Simulation summary

At the PW6B95-D3(BJ)//ωB97X-D3(BJ) level, an intermediate on the gas-phase potential energy surface for Ir(CH<sub>2</sub>CHCH<sub>2</sub>)(CO)<sub>3</sub> + Si<sub>2</sub>H<sub>6</sub> → Ir(SiH<sub>3</sub>)(CO)<sub>3</sub> + SiH<sub>3</sub>CH<sub>2</sub>CHCH<sub>2</sub> (singlet, whose only reacting bonds are the old Ir-C and the new Ir-Si) (remark: not checked against measurements) shows an enthalpy at 298 K relative to the separated reactants of -70.8 kJ/mol. At the r2SCAN+rVV10 level, a surface Ru atom (bonded to 9 Ru, and to Cl of the adsorbate; level with the adsorbate-free surface's top heavy atom; one of 3 alike) beside the adsorbed product of the step HfCl4 → HfCl3* + Cl* on clean Ru(0001) (coverage 0.99 per nm²) (remark: the product may have lower forms) shows a shortest bond length Ru-Ru of 2.59 Å, a longest bond length Ru-Ru of 2.73 Å and a bond length Ru-Cl (to the adsorbate) of 2.47 Å. According to DFT-PBEsol, anatase TiO2 with 1 Sc for Ti and 1 Ta for Ti in 16 formula units (lowest arrangement found, stress-free, space group Pmm2, the ideal anatase cell's axes a ≤ b, single domain at 0 K and fixed strain) (remark: the same calculation in r2SCAN+rVV10 missed its lab check) has a permittivity between fields of ±1 MV/cm (along a) of 72.7, a polarization induced by 1 MV/cm (along a) of 6.35 μC/cm² and an energy density stored at 1 MV/cm (along a) of 2.97 J/cm³. At the DFT-r2SCAN level, an ordered substitutional alloy with B occupying 1/8 of the Si sites in Si [Fd-3m] (neutral Si7B cell of symmetry P-43m, in shear on (111) along [11-2], other stresses relaxed) (remark: not checked against measurements; earlier instabilities weren't tested) shows an ideal shear strength (first peak of the true stress) of 10.1 GPa, an engineering shear strain at the peak stress of 35 % and a change in the ideal shear strength from the pure host's of 6.3 %. At the RPBE//r2SCAN+rVV10 level, the etch step (*Ge)(*GeH)(*Si)Si(OH) + HCl(g) → (*Ge)(*GeH)(*Si)SiCl + H2O(g) (HCl replacing OH) on slab of Si<sub>0.5</sub>Ge<sub>0.5</sub>(100) with OH and H bonded to the Si and Ge atoms of each dimer, respectively, on alternating sides of the row (at the Si that starts bonded to O at 1.66, Si at 2.36, Ge at 2.40 and Ge at 2.47 Å, whose 1.66 Å bond breaks, 1.22 nm² cell) (remark: r2SCAN+rVV10 missed its lab check on barriers; one random arrangement of the alloy) shows an activation barrier (from the adsorbed state) of 0.98 eV, a transition-state energy (relative to the separated reactants) of 0.83 eV and a reverse barrier (from the adsorbed products) of 0.93 eV. According to DFT-r2SCAN, an O atom (neighbours Ga at 1.89 Å (which has 4 O), In at 2.05 Å (5 O), In at 2.22 Å (5 O); 1.94 Å from the defect) at an O vacancy holding one H (charge -1; as H on metal; the missing O was bonded to 2 In and 1 Ga; nearest metals Ga at 2.1 Å, Ga at 2.3 Å, In at 2.6 Å, In at 2.8 Å and In at 3.5 Å) in a-InGaZnO<sub>4</sub> (remark: such values missed their lab check; a learned potential made the glass; it may ionize in a larger cell; metals trap two of the electrons, and in HSE06 such forms are almost never as stable as charge +1) has a quadrupole coupling C_Q of ¹⁷O of 4.83 MHz and a field-gradient asymmetry η of 0.31. At the a collision-limit estimate on PBE0-D3(BJ) level, the gas-phase reaction NBr2 → NBr + Br (remark: not checked against measurements) shows a log10 of an upper bound on the high-pressure rate constant in s⁻¹ (200 °C) of -1.6, a log10 of an upper bound on the high-pressure rate constant in s⁻¹ (300 °C) of 1.4 and a log10 of an upper bound on the high-pressure rate constant in s⁻¹ (400 °C) of 3.5. According to r2SCAN+rVV10//rev-vdW-DF2, *NH<sub>3</sub> → *NH<sub>2</sub> + *H on CH<sub>2</sub>CHCH<sub>2</sub>*-precovered Mo(110), 2.7 CH<sub>2</sub>CHCH<sub>2</sub>* nm⁻² (1.12 nm² cell) (remark: not checked against measurements) has a reaction energy (each species adsorbed separately) of -1.05 eV. According to RPBE//rev-vdW-DF2, Al(Me-amd)(CH<sub>3</sub>)<sub>2</sub>* dissociation into Al(Me-amd)(CH<sub>3</sub>)* and CH<sub>3</sub>* on Al/Ni-terminated NiAl(110) (Me-amd: N,N'-dimethylacetamidinate) (remark: this method puts whole depositions too far uphill) has a reaction energy (each species adsorbed separately) of -0.07 eV. According to optB88-vdW//rev-vdW-DF2, the reaction SiH2F* → SiHF* + H* on Ni-terminated δ-Ni2Si(100) (axes b < a < c) (remark: not checked against measurements) has a reaction energy (each species adsorbed separately) of 0.34 eV. At the DFT-HSE06 level, Zr at the Al position in alpha-AlF<sub>3</sub> shows a distance from the Zr atom to its nearest neighbour, F (charge +1) of 1.97 Å, a displacement of the Zr atom from the lattice site (charge +1) of 0.01 Å, a distance from the Zr atom to its nearest neighbour, F (charge 0) of 2.04 Å, a displacement of the Zr atom from the lattice site (charge 0) of 0.00 Å, a distance from the Zr atom to its nearest neighbour, F (charge -1) of 1.94 Å and a displacement of the Zr atom from the lattice site (charge -1) of 0.59 Å. According to RPBE//rev-vdW-DF2, atomic N adsorbed on Co/Si-terminated CoSi(100) precovered with 15.4 Si per nm² (1.17 nm² cell) (remark: the same calculation in rev-vdW-DF2 missed its lab check on clean surfaces; the surface itself rearranges) has a formation energy (against NH3(g) and H2(g)) of -0.06 eV and a change in adsorption energy from the clean surface (positive if weaker) of -1.23 eV. According to rev-vdW-DF2, solid Cu(thd)2 (molecular crystal, space group P21/c, 2 formula units per primitive cell) has a density of 1.218 g/cm³, a lattice constant along the unique axis of 10.982 Å and a lowest optical phonon wavenumber at Γ of 25 cm-1. According to optB88-vdW//rev-vdW-DF2, CpH adsorbed on Ni/Si-terminated NiSi(111) (remark: the same calculation in rev-vdW-DF2 missed its lab check) has an adsorption energy (negative if bound) of -1.89 eV and a formation energy (against CH4(g) and H2(g)) of 4.08 eV. At the scalar-relativistic r2SCAN level, an isolated pair of neutral Br and Pd atoms (lowest electronic state found, relative to the separate atoms) (remark: not checked against measurements) shows an interaction energy (2.2 Å apart) of -2.751 eV. At the RPBE level, H impurity at the coincidence-matched Cu(111)/Ta(110) (bcc) heterointerface (one solute atom per 0.78 nm², matched at 14:10 surface cells, rotated by 10.2°, Ta strained by 3.1% and -2.7%) (remark: the same calculation in r2SCAN missed its lab check; an idealized interface, with no sites tried inside the Ta; the conductor would break within itself first) shows a Rice-Wang change in the work of separation per solute atom (negative if embrittling) (solute on the Ta fracture surface) of -0.60 eV. According to r2SCAN+rVV10, a shorted capacitor of polar (Pca21) Hf0.5Zr0.5O2 (001) between Ti-ended TiN(111) electrodes (8 cation planes thick, ordered alloy, rock-salt TiN strained to fit the film, abrupt single-domain model, polarization counted from cubic fluorite, with 1/2 F added for each outermost cation at its top interface, polarized away from the top interface, at the interface that the polarization points toward) (remark: not checked against measurements; the film reconstructed here) has an areal density of contacts from the film's Zr to the electrode's Ti of 13.9 per nm², a shortest length of contacts from the film's Zr to the electrode's Ti of 2.87 Å and a mean length of contacts from the film's Zr to the electrode's Ti of 3.37 Å. According to B3LYP-D4/C-PCM with 12 explicit outer waters, aqueous [Cu(C3H10N2)(H2O)3]²⁺ (square pyramidal, doublet, ligand bound by 2 amine N; ligand, in any protonation state: 1,3-diaminopropane) has a mean bond length from Cu to the ligand's amine N of 2.022 Å, a mean bond length from Cu to water of 2.116 Å, a number of hydrogen bonds donated to the outer waters of 9 and a number of hydrogen bonds accepted from the outer waters of 1. According to harmonic transition-state theory on rev-vdW-DF2, O<sub>2</sub>* dissociation into 2 O* on the Al/Co-terminated CoAl(110) surface (remark: this method missed its lab check on barriers; it probably has a faster way to split) has a log10 of the forward rate constant in s⁻¹ (200 °C) of 12.9, a log10 of the forward rate constant in s⁻¹ (300 °C) of 13.0, a log10 of the forward rate constant in s⁻¹ (400 °C) of 13.0, a log10 of the backward rate constant in s⁻¹ (300 °C, per site at unit coverages) of -22.7 and a log10 of the reaction probability per collision from the gas (300 °C) of 0.0. According to DFT-r2SCAN, the 3C polytype of SiC (F-43m) with boron substituting for 3.7% of the carbon at a dopant density of 1.8×10²¹ cm⁻³ (periodic array of neutral dopants, at the undoped r2SCAN lattice, no spin-orbit coupling) (remark: not checked against measurements; its carriers are neither clearly free nor bound) has a band velocity relative to the undoped band's (corrected for the array's band folding, valence band, at the level that one hole per dopant would reach) of 0.93, a spectral weight kept by the unfolded band (valence band, at the level that one hole per dopant would reach) of 62 %, a share of the band on B (valence band, at the level that one hole per dopant would reach) of 17 % and a share of the band on the replaced atom before doping (valence band, at the level that one hole per dopant would reach) of 2.7 %. At the transition-state theory on rev-vdW-DF2//r2SCAN+rVV10 level, the reaction C3H9Si* + H2O → C3H10OSi + H* at a full inhibitor layer of (diethylamino)trimethylsilane (bound by SiMe3(NEt2) + H* → SiC3H9* + C4H11N; 2.5 per nm²) on amorphous HfO2 with 6.7 OH per nm² (1.19 nm² cell, gas at 10 Pa) (remark: r2SCAN+rVV10 missed its lab check on layers' densities and losses; one patch of a glass that a learned potential made; the loss may only thin the layer; with estimated vibrations) shows a log10 of the net rate per site in s⁻¹, ignoring competing reactions (150 °C) of -14.2, a log10 of the net rate per site in s⁻¹, ignoring competing reactions (250 °C) of -11.3, a log10 of the net rate per site in s⁻¹, ignoring competing reactions (350 °C) of -9.4 and a log10 of the net rate per site in s⁻¹, ignoring competing reactions (450 °C) of -8.0. At the ωB97M-V//ωB97X-D3(BJ) level, the product complex for the gas-phase ligand-exchange reaction Al(CH<sub>3</sub>)<sub>3</sub> + Si<sub>2</sub>H<sub>6</sub> → AlH(CH<sub>3</sub>)<sub>2</sub> + CH<sub>3</sub>SiH<sub>2</sub>SiH<sub>3</sub> (singlet) (remark: not checked against measurements) shows an enthalpy at 298 K relative to the separated reactants of -22.1 kJ/mol. According to ωB97M-V//ωB97X-D3(BJ), gaseous [InF3]2 (name: indium trifluoride dimer) (remark: not checked against measurements; probably too low, as the hole spreads too widely) has a vertical ionization energy of 14.18 eV. At the r2SCAN-D4//ωB97X-D3(BJ) level, the gas-phase dissociative ionization e⁻ + Mo(MeCp)(CO)2(NO) → Mo(CO)2(NO) + MeCp⁺ + 2 e⁻ (remark: not checked against measurements; the double hybrid and the other functionals disagree; a ground state's spin is unsure) shows a thermochemical threshold energy at 0 K of 12.61 eV. At the HISS level, an N dangling bond (backed by three Ga) with added H near the interface of SiO2 on the polar faces of Al0.25Ga0.75N (1.1 Å into the Al0.25Ga0.75N from interface 2, the N face, (000-1), of Al0.25Ga0.75N against SiO2) (remark: one site in one model; shallow levels aren't counted; a lower structure may be missing) shows a stable charge with the Fermi level at the VBM of Al0.25Ga0.75N of 1 e and a stable charge with the Fermi level at the CBM of Al0.25Ga0.75N of 0.00 e. According to transition-state theory on HSE06-D3(BJ)//r2SCAN+rVV10, (ethylcyclopentadienyl)(pyrrolyl)ruthenium adsorbed on a full inhibitor layer of (dimethylamino)trimethylsilane (bound by SiMe3(NMe2) + H* → SiC3H9* + C2H7N; 0.7 per nm²) on methylated amorphous SiO<sub>2</sub> as a model for SiOCH, with 2.8 Si–CH<sub>3</sub> nm⁻² and 1.4 OH nm⁻² (1.45 nm² cell) (remark: not checked against measurements; one patch of a glass that a learned potential made; the slab may have a lower form; with estimated vibrations) has a Arrhenius activation energy of molecular desorption (250 °C) of 0.64 eV, a log10 of the rate constant of molecular desorption in s⁻¹ (150 °C) of 10.3, a log10 of the rate constant of molecular desorption in s⁻¹ (250 °C) of 11.8 and a log10 of the rate constant of molecular desorption in s⁻¹ (350 °C) of 12.8. According to transition-state theory on ωB97M-V//r2SCAN+rVV10, the reaction O-H* + HfCl4 → O-HfCl3* + HCl at a full inhibitor layer of trimethoxy(propyl)silane (bound by Si(nPr)(OMe)3 + H* → SiC5H13O2* + CH4O; 2.3 per nm²), less one molecule per cell, on hydroxylated monoclinic ZrO2(-111), with 4.5 bridging OH per nm² (1.33 nm² cell, gas at 10 Pa) (remark: not checked against measurements; no saddle was found; the products lie above the transition state; with estimated vibrations) has a log10 of the reaction probability per collision (250 °C) of 0.0. At the optB88-vdW//rev-vdW-DF2 level, the reaction HCl* + O* → OH* + Cl* on Si-terminated NiSi2(111) (remark: not checked against measurements) shows a reaction energy (each species adsorbed separately) of -2.12 eV. According to RPBE on rescaled r2SCAN geometries, a freestanding 1.32-nm-diameter nanowire oriented along the [100] direction of Ta [Im-3m] (25 atoms per repeat, 300 K, current along the wire) (remark: not checked against measurements; functionals differ widely on its moments) has a ballistic conductance (Fermi level shifted by -0.2 eV) of 22.8 G₀, a ballistic conductance (Fermi level shifted by -0.1 eV) of 25.3 G₀, a ballistic conductance (Fermi level shifted by +0.1 eV) of 22.7 G₀ and a ballistic conductance (Fermi level shifted by +0.2 eV) of 20.5 G₀. At the PBE0-D3(BJ) level, gaseous YCp2(OMe) shows a shortest Y-C distance (centre to ligand) of 2.634 Å, a longest Y-C distance (centre to ligand) of 2.665 Å, a Y-O distance (centre to ligand) of 2.014 Å, an intrinsic atomic orbital charge on the central Y of 1.31 e and a Bader charge on the central Y of 2.04 e. At the optB88-vdW//rev-vdW-DF2 level, the reaction Co(CO)3(NO)(g) + Si2H6(g) → CoSi2(s) + 3 CO(g) + 1/2 H2(g) + NH3(g) + H2O(g) (remark: this method missed its lab check, putting depositions too far uphill) shows an electronic reaction energy of -1.94 eV, a reaction free energy with each gas at 1 bar (200 °C) of -3.79 eV, a reaction free energy with each gas at 1 bar (300 °C) of -4.21 eV and a reaction free energy with each gas at 1 bar (400 °C) of -4.62 eV. At the rev-vdW-DF2 on r2SCAN+rVV10 geometries level, one Cl2 molecule in OSG network (SiCOH) of composition Si<sub>30</sub>C<sub>10</sub>O<sub>55</sub>H<sub>30</sub> with a third as many CH3 groups as silicon atoms (at one cell's bottleneck, in a ring of 9 Si and 9 O atoms, centred 2.11 Å from the nearest atom of the undisturbed glass, closest contact Cl to O 2.58 Å) (remark: not checked against measurements; the glass is a bond-switching model; a lower path may be missing) shows a barrier to permeation (highest point of the easiest path through the glass, relative to the free gas) of 0.94 eV and a barrier to diffusion (highest point of the easiest path through the glass, relative to the lowest site) of 1.45 eV.